Calculated properties

[r²SCAN] Cu11ZnGa4 (Pmm2): B0 = 144 GPa
[HSE06 (on a learned potential's structures, which DFT didn't relax again where its forces were small, with any size correction from that potential's own relaxations, and in HSE06's lattice)] ZnVO3 (P-1): HSE06 3D percolation barrier for interstitial H migration = 1.13 eV
[r²SCAN] TlNb3O8 (Cmcm): Wulff-shape surface energy Σγ_hkl A_hkl/ΣA_hkl = 0.33 J m-2, percentage area of the main crystallographic form in the equilibrium habit = 66 %, Wulff shape flatness = 4.52, equilibrium crystal shape (ECS) elongation = 1.01, Wulff shape sphericity Ψ = 0.65, ΔEf (5 nm particle) = -2.607 eV/atom
[r²SCAN] PbMn13SeS13 (R3): fully quasi-harmonic mean linear thermal expansivity at room temperature computed with r2SCAN = 18.5 ppm/°C, absolute ratio of negative- to positive-Grüneisen mode contributions to thermal expansion at room temperature, calculated with r²SCAN = 0.00 %
[r2SCAN+rVV10] InSe2 (C2/m): net spin moment = 0.00 Bohr magnetons per atom
[r2SCAN+rVV10] Li3BiO4 (P2/c), neutral vacancy on the O sublattice, O-rich: E_f = 1.77 eV
[r²SCAN] Li3Mg2Be2Al3S10 (I-42d): B0 = 61 GPa
[r2SCAN+rVV10] K4Ge2Te (Fd-3m): formation energy from the elements = -0.54 eV/atom